First-principles data

With PBEsol, we obtain for trigonal InScAl4N6 (P3m1) a mass density of 4.101 g/cm³, a mean NN distance of 1.923 Å, a unit cell dimension a of 3.237 Å, a c-axis lattice parameter of 15.69 Å and a ⟨dNN⟩ (Sc site, 4-fold coordination) of 2.042 Å.
Calculations on monoclinic ordered ZrS1.25Se0.75 (Pm) with PBE+D3(BJ) yield a mass density of 4.650 g/cm³, a mean NN distance of 2.554 Å, a unit cell dimension a of 6.209 Å, a lattice parameter b of 3.591 Å, a c-axis lattice parameter of 12.21 Å and a β (conventional cell) of 90.41 degrees.